K₂(PF₆)F₂ (C2/m, No. 12) was studied in DFT (r2SCAN), where its spin splitting between the valence band edges equals 0.48 eV and its absolute difference between majority- and minority-spin CBM energies equals 4.96 eV.

La₂CePt₃Sn₃ (Amm2, No. 38) was studied in DFT (r2SCAN), where its occupation n_5p per Sn atom equals 2.7 and its occupied Sn 5p band center relative to the Fermi level equals -3.13 eV.

Ta5NiRu6 (Immm) was studied in DFT (r2SCAN), where its resistivity × MFP, worst axis equals 35.5 ×10⁻¹⁶ Ω m².

Within DFT (r2SCAN), TaNb4Al (C2/m) is found to have an intraband plasma frequency of 4.22 eV, a square root of the mean-square Fermi velocity of 4.14 ×10⁵ m/s, a ρ·λ of 12.4 ×10⁻¹⁶ Ω m², a smallest principal plasma frequency of 3.16 eV, a plasma frequency along the direction where it is highest of 5.05 eV and a ρ0λ along the best axis of 8.91 ×10⁻¹⁶ Ω m².

Within DFT (r2SCAN), SrAg₆Zn₆ (Immm, No. 71) is found to have a R at λ = 450 nm of 71 %, a R at λ = 550 nm of 77 %, a R at λ = 633 nm of 80 % and a R at λ = 650 nm of 80 %.

Within DFT (r2SCAN), Mn₃Pd₄Ge (I4/mmm, No. 139) is found to have a formation energy from the elements of -0.5 eV/atom.

Ti₂CrMnIr₂Al₂ (P4̄m2, No. 115) was studied in DFT (r2SCAN), where its total magnetic moment per atom equals 0.0 Bohr magnetons per atom.

YCr2C2 (Fddd) was studied in DFT (r2SCAN), where its Y-4d N(EF) per eV per Y atom equals 0.28, its Cr-3d N(EF) per eV per Cr atom equals 0.67 and its C-2p N(EF) per eV per C atom equals 0.072.